{"compound": "the third transition state in the aqueous cleavage of the Si-N bond of Si(OSiH3)3-NHSiH3 (a cluster model of silicon oxynitride) by water (helped by H3PO4)", "system": "3 further explicit waters, etchant at 1 mol/L, associative path; at this point: Si-N breaks", "method": "ωB97M-V/SMD//B3LYP-D4", "Si-N Wiberg bond order (bond to the leaving group)": 0.19, "intrinsic atomic orbital charge on the central Si [e]": 1.89, "intrinsic atomic orbital charge on the leaving N [e]": -0.97}
{"compound": "amorphous InGaZnO4", "system": "O atom (bonded to 1 Ga and 2 Zn; 3.42 Å from the defect) at interstitial H (charge -1; as H on metal; nearest metals Zn at 1.7 Å, Ga at 1.7 Å, Zn at 2.7 Å, Ga at 3.2 Å and Ga at 3.2 Å)", "method": "r2SCAN", "remark": "not checked against measurements; a learned potential made the glass; usually not the lowest form at this charge; without the cell's charged background, about 0.2 eV higher per unit of positive charge; with the core hole its sign may differ", "initial-state O 1s binding-energy shift (relative to its element's mean in the defect-free film) [eV]": -0.26, "initial-state O 1s binding-energy shift (relative to the same atom without the defect) [eV]": -0.08}
{"compound": "H-transfer step from adsorbed CH3NCH2 to the Cu(111) surface, CH3NCH2* → CH2NCH2* + H*", "method": "harmonic transition-state theory on rev-vdW-DF2", "remark": "this method missed its lab check on barriers", "log10 of the forward rate constant in s⁻¹ (200 °C)": 1.7, "log10 of the forward rate constant in s⁻¹ (300 °C)": 3.5, "log10 of the forward rate constant in s⁻¹ (400 °C)": 4.7, "log10 of the backward rate constant in s⁻¹ (300 °C, per site at unit coverages)": 8.2, "log10 of the reaction probability per collision from the gas (300 °C)": -6.7}
{"compound": "the aqueous cleavage of the Ge-Si bond of GeH2(SiH3)-SiH3 (a cluster model of SiGe) by F⁻ with NH4⁺", "system": "3 further explicit waters, etchant at 1 mol/L, its parts already together, direct path with no adduct", "method": "ωB97M-V/SMD//B3LYP-D4", "remark": "this method missed its lab check", "electronic energy of the reactant complex relative to the separated reactants [kJ/mol]": -23.0, "electronic energy of the first transition state relative to the separated reactants (Ge-F forms, Ge-O forms and Ge-Si breaks) [kJ/mol]": 118.7, "electronic energy of the intermediate relative to the separated reactants (with the bond broken and a new group on the center) [kJ/mol]": 114.0, "electronic energy of the second transition state relative to the separated reactants (H transfer) [kJ/mol]": 125.1, "electronic energy of the product complex relative to the separated reactants [kJ/mol]": 1.3}
{"compound": "adsorbed Au cluster of size n = 5 on W(110)", "system": "non-reacted adsorption configuration", "method": "r2SCAN+rVV10", "remark": "this method missed its lab check", "energy of the heaped or upright form less the flat-lying form [eV]": 0.74}
{"compound": "4H-SiC with SiO2 films on its polar faces (model 3)", "system": "C atom (bonded to 4 Si at 1.90 to 1.96 Å; 1.9 Å from the defect's centre; 1.2 Å into the 4H-SiC from the interface at the Si face (0001) of 4H-SiC) at a Si dangling bond (backed by three C) (charge 0; spin moment 1 μB; 0.7 Å into the 4H-SiC from the interface at the Si face (0001) of 4H-SiC) in a stack", "method": "HSE06 ΔSCF", "remark": "atoms' shifts narrowly missed their lab check; one small model of the interface; the mean of any spin-split line", "core-level C 1s binding-energy shift (relative to the mean line inside the 4H-SiC without the defect) [eV]": 0.45}
{"compound": "gas-phase dissociative electron attachment e⁻ + Si(NMe2)3(OH) → Si(NMe2)2(OH) + NMe2⁻", "method": "B2GP-PLYP-D3(BJ)//ωB97X-D3(BJ)", "remark": "not checked against measurements", "thermochemical threshold energy at 0 K [eV]": 3.78}
{"compound": "AlCl2I(ads) → AlClI(ads) + Cl(ads) on Al-terminated Al3Ta(110)", "method": "harmonic transition-state theory on optB88-vdW//rev-vdW-DF2", "remark": "the same calculation in rev-vdW-DF2 missed its lab check on barriers", "log10 of the forward rate constant in s⁻¹ (200 °C)": 8.0, "log10 of the forward rate constant in s⁻¹ (300 °C)": 8.9, "log10 of the forward rate constant in s⁻¹ (400 °C)": 9.5, "log10 of the backward rate constant in s⁻¹ (300 °C, per site at unit coverages)": 12.3, "log10 of the reaction probability per collision from the gas (300 °C)": 0.0}
{"compound": "substitutional P at a lattice site 0.7 Å below the stepped Mo(321) surface", "method": "BEEF-vdW on rescaled rev-vdW-DF2 geometries", "remark": "the same calculation in rev-vdW-DF2 missed its lab check on pure metals", "substitution energy (P taken from gaseous PH3 minus 3/2 H2, Mo returned to solid Mo) [eV]": -1.77, "segregation energy (from the like site 4.0 Å deep, negative if this site is favored) [eV]": -1.83}
{"compound": "otherwise adsorbate-free Si(001)-(2×1)", "system": "reaction SiCl3* → SiCl2* + Cl* (decomposition of an adsorbed fragment; the group's Cl moves to a surface Si atom that is two bonds from its site, and its Si atom bonds to a surface Si atom that is two bonds from its site) at the two atoms of one dimer (Si-SiCl3 and Si-Cl), in-plane supercell area 2.36 nm²", "method": "RPBE//r2SCAN+rVV10", "remark": "r2SCAN+rVV10 missed its lab check on barriers; a state with two lone dangling bonds may have a lower, spin-polarized form", "activation barrier [eV]": 0.87, "reverse barrier [eV]": 1.24}
{"compound": "the gas-phase ion-pair formation e⁻ + RuF(NH2) → RuF⁺ + NH2⁻ + e⁻", "method": "PBE0-D3(BJ)//ωB97X-D3(BJ)", "remark": "not checked against measurements", "thermochemical threshold energy at 0 K [eV]": 11.04}
{"compound": "the gas-phase ligand exchange TaCl5 + SiH(CH3)3 → TaHCl4 + SiCl(CH3)3", "method": "CCSD(T)//ωB97X-D3(BJ)", "remark": "not checked against measurements", "reaction enthalpy at 298 K [kJ/mol]": 7.6}
{"compound": "TaC", "space_group": "Fm-3m", "system": "cleavage on the (110) plane, cut between atomic planes 1.58 Å apart, with Ta and C outermost on both sides", "method": "r2SCAN+rVV10 on r2SCAN geometries", "remark": "not checked against measurements; r2SCAN probably overstates the clean faces' magnetism", "rigid work of separation (both faces together, unrelaxed) [J/m²]": 8.54, "peak traction (in rigid separation, estimated at r2SCAN's peak opening) [GPa]": 55.2}
{"compound": "dissociation of adsorbed AlCl3I into adsorbed AlCl2I and Cl on the Al/Sc-terminated Al3Sc(111) surface", "method": "optB88-vdW//rev-vdW-DF2", "remark": "this method puts whole depositions too far uphill", "reaction energy (each species adsorbed separately) [eV]": -0.70}
{"compound": "substitutional Ru at the Si site 3.8 Å below the Co/Si-terminated CoSi2(110) surface", "method": "rev-vdW-DF2", "height of Ru above the clean surface's top atoms [Å]": -3.79, "displacement of Ru from the lattice site [Å]": 0.01, "distance from Ru to the nearest Co [Å]": 2.29, "distance from Ru to the nearest Si [Å]": 2.67, "Bader charge of Ru [e]": -0.12, "largest displacement of a host atom [Å]": 0.09}
{"compound": "low quartz (SiO2)", "system": "point defect Li_i, spin state with total moment 0 μB for defect charge +1 and 1 μB for defect charge 0", "method": "HSE06", "remark": "one charge is never the lowest (negative U)", "mass-weighted displacement ΔQ between the charge states (+1/0) [amu^½ Å]": 4.55, "largest displacement of an atom between the charge states (+1/0) [Å]": 0.55}
{"compound": "gas-phase ligand exchange Mo(CH2CHCH2)Cp(CO)2 + Zn(C2H5)2 → Mo(C2H5)Cp(CO)2 + Zn(CH2CHCH2)(C2H5)", "method": "ωB97M-V//ωB97X-D3(BJ)", "Eckart tunneling factor at the highest transition state (100 °C)": 1, "Eckart tunneling factor at the highest transition state (200 °C)": 1, "Eckart tunneling factor at the highest transition state (300 °C)": 1, "Eckart tunneling factor at the highest transition state (400 °C)": 1}
{"compound": "α-Al2O3(0001) slab with a fluorinated surface holding 15.3 F per nm²", "system": "reaction Al* + 3 F* + 2 HBr(g) → Al vacancy + AlFBr2(g) + 2 HF(g) at a top Al atom (originally bonded to 3 O and 3 F), 1.37 nm² slab cell", "method": "HSE06-D3(BJ)//r2SCAN+rVV10", "remark": "r2SCAN+rVV10 missed its lab check on which materials etch", "overall reaction energy per atom removed [eV]": 4.87}
{"compound": "CH3CH(CH)CH3 adsorbed on Al-terminated γ-TiAl(110)", "method": "rev-vdW-DF2", "net Bader charge on the adsorbate [e]": -1.46, "work function change on adsorption (one adsorbate per 1.37 nm²) [eV]": -0.45, "highest harmonic wavenumber of the adsorbate [cm-1]": 2996}
{"compound": "Si3N4 in the amorphous state", "system": "one Ne atom, most stable site in a single supercell, center 2.35 Å from the nearest unperturbed host atom, shortest guest–host distance d(Ne–N) = 2.45 Å", "method": "r2SCAN+rVV10", "remark": "not checked against measurements; a learned potential made the glass", "solution energy (from the free gas, negative if bound) [eV]": 0.53, "zero-point correction to the solution energy [eV]": 0.04}
{"compound": "Mo-substitutional Mg in freestanding ML 2H-MoTe2", "method": "r2SCAN+rVV10", "remark": "a lower bound, as the guest's own compounds aren't counted; not checked against measurements", "formation energy when neutral (Mo-rich, with Mg from hcp Mg) [eV]": 2.03, "formation energy when neutral (Te-rich, with Mg from hcp Mg) [eV]": 1.37}
{"compound": "a-InGaZnO (In:Ga:Zn = 2:1:2)", "system": "O atom (bonded to 3 In and 1 Zn; 3.06 Å from the defect) at an O vacancy holding two H (charge 0; as two H on metals; the missing O was bonded to 2 In and 2 Zn; nearest metals In at 2.2 Å, In at 2.2 Å, Zn at 2.6 Å, Zn at 3.1 Å and In at 3.7 Å)", "method": "r2SCAN", "remark": "not checked against measurements; a learned potential made the glass; with the core hole its sign may differ", "initial-state O 1s binding-energy shift (relative to its element's mean in the defect-free film) [eV]": -0.01, "initial-state O 1s binding-energy shift (relative to the same atom without the defect) [eV]": -0.04}
{"compound": "intermediate of the gas-phase silylation Ir(acac)(cod) + SiH4 → Ir(SiH3)(cod) + Hacac", "system": "singlet, whose only reacting bonds are the old Ir-O and the new Ir-Si; Hacac: acetylacetone (enol), acac: acetylacetonate, cod: 1,5-cyclooctadiene", "method": "ωB97M-V//ωB97X-D3(BJ)", "remark": "not checked against measurements", "enthalpy at 298 K relative to the separated reactants [kJ/mol]": -37.3}
{"compound": "CH3CH2O adsorbed on the Ir(111) surface precovered with 11.6 × 10^14 F atoms/cm²", "system": "slab cell with a surface area of 1.03 nm²", "method": "rev-vdW-DF2", "net Bader charge on the adsorbate [e]": -0.19, "work function change on adsorption [eV]": -0.98, "highest harmonic wavenumber of the adsorbate [cm-1]": 3035}
{"compound": "monoclinic ZrO2", "system": "point defect Al_Zr, energetically preferred configuration in each charge state", "method": "DD-r2SCAN", "remark": "not checked against measurements", "lowest principal value of the elastic dipole (positive if it expands the crystal) (charge -1, Fermi level at the valence band top) [eV]": -15.8, "middle principal value of the elastic dipole (positive if it expands the crystal) (charge -1, Fermi level at the valence band top) [eV]": -4.7, "highest principal value of the elastic dipole (positive if it expands the crystal) (charge -1, Fermi level at the valence band top) [eV]": -1.1}
{"compound": "initially bare anatase TiO2(101), after adsorbing 7.8 HF per nm²", "system": "1.16 nm² cell", "method": "HSE06//r2SCAN+rVV10", "remark": "a rebuilt layer, which a real surface needn't reach", "highest occupied level of the slab's upper half (relative to vacuum) [eV]": -8.91, "lowest unoccupied level of the slab's upper half (relative to vacuum) [eV]": -5.04}
{"compound": "an N vacancy near the interface of Al2O3 on GaN(0001)", "system": "1.5 Å into the GaN from interface 1, the Ga face, (0001), of GaN against Al2O3, at a site bonded to 4 Ga", "method": "HSE06", "remark": "one site in one model; one charge is only metastable; not converged with the cell's size; this method missed its lab check; includes rebonding", "vertical level above valence band of GaN (charge -3 to -2) [eV]": 3.06, "relaxation energy after the vertical transition (charge -3 to -2) [eV]": 1.00, "mass-weighted displacement ΔQ between the charge states (-2/-3) [amu^½ Å]": 7.5}
{"compound": "clean (010) facet of β-Ga2O3", "system": "reaction Ga(acac)3* + 3 H* (on O) → Ga vacancy holding 3 H + Ga(acac)3(g) at a top Ga atom (originally bonded to 3 O), 1.37 nm² slab cell", "method": "HSE06-D3(BJ)//r2SCAN+rVV10", "remark": "not checked against measurements; crowded by its periodic images; the surface is metastable, as it has a lower form", "desorption energy of the etch product [eV]": 4.37}
{"compound": "Mg substituting for Ga, with H added, near the a-Al2O3/a-InGaZnO4 interface", "system": "depth in a-InGaZnO4 = 2.3 Å, relative to interface 1", "method": "HSE06", "remark": "one site in one model; includes a wider rearrangement of the stack; not checked against measurements", "binding energy (positive if bound) relative to a free H atom (charge +1 before and after) [eV]": 3.75, "binding energy (positive if bound) relative to a free H atom (Fermi level at the VBM of amorphous InGaZnO4) [eV]": 5.67, "binding energy (positive if bound) relative to a free H atom (Fermi level at mid-gap of amorphous InGaZnO4) [eV]": 4.41}
{"compound": "bare Co(0001)", "system": "bis(ethylcyclopentadienyl)ruthenium adsorbed on a full inhibitor layer of ethanol (bound by EtOH → C2H5O* + ½ H2; 5.4 per nm²), less one molecule per cell,, 1.47 nm² cell", "method": "transition-state theory on optB88-vdW//r2SCAN+rVV10", "remark": "not checked against measurements; the reference layer relaxed to a lower form; with estimated vibrations", "log10 of the rate constant of molecular desorption in s⁻¹ (150 °C)": 10.3, "log10 of the rate constant of molecular desorption in s⁻¹ (250 °C)": 11.9, "log10 of the rate constant of molecular desorption in s⁻¹ (350 °C)": 12.9}
{"compound": "polar orthorhombic (Pca21) HfO2 with uncompensated vacancies on 3.12% of the O sites", "system": "(111) film at -2% biaxial strain, Hf32O62 cell, uniform polarization reversal with the polar and spacer layers swapping roles", "method": "r2SCAN+rVV10", "mean travel of the anions relative to the cations [Å]": 0.605, "effective charge of an anion over its travel [e]": -2.02}
{"compound": "PF3* on Rh(111)", "method": "r2SCAN+rVV10//rev-vdW-DF2", "remark": "the same calculation in rev-vdW-DF2 missed its lab check; the slab's lower magnetic state isn't used", "adsorption energy (negative if bound) [eV]": -2.28, "formation energy (against HF(g), PH3(g) and H2(g)) [eV]": -3.67}